Simulation summary

* Ta5NbC3Se6 [Cm, No. 8]: PET-OMat-S (machine-learned potential) (remark: doubtful: it includes the strain energy of another functional's geometry) formation energy referenced to the R-3m phases of Nb2CSe2 and Ta2CSe2 -3.440 meV per atom